Compound; Space group; Method; Exchange splitting of the conduction band minimum from G0W0 on top of HSE06 including spin-orbit coupling [eV]; HSE06+G0W0 band gap with spin-orbit coupling [eV]; Offset of the lowest unoccupied d level above the conduction band edge from HSE06-based G₀W₀ including spin-orbit coupling [eV]
PdF2-type CoF2; -; spin-polarised G0W0 from HSE06 (with PBE+U's spin-orbit coupling added); 0.00; 7.32; 0.00
rutile-type VF2; -; spin-polarised G0W0 from HSE06 (with PBE+U's spin-orbit coupling added); 0.00; 5.62; 1.68
CoF3; C2/c, #15; spin-polarised G0W0 from HSE06 (with PBE+U's spin-orbit coupling added); 0.00; 5.62; 0.00
calcite-type VBO3; -; spin-polarised G0W0 from HSE06 (with PBE+U's spin-orbit coupling added); 1.25; 3.59; 0.00